Calculated properties

* pristine β-Si₃N₄(101̄0), N atom (bonded to 2 C and Si, and to Si of the surface) of intact adsorbed SiMe3(NMe2), adsorbed at a surface density of 0.76 × 10¹⁴ per cm²: PBEsol ΔSCF on r²SCAN+rVV10 geometries (remark: its lab check passed, but had no case like this; a bond of the surface opens) BE(N 1s) relative to E_vac of the surface prior to adsorption (single-line experimental calibration) 406.60 eV, binding energy offset of the nitrogen 1s photoemission peak from the substrate's own peak 2.94 eV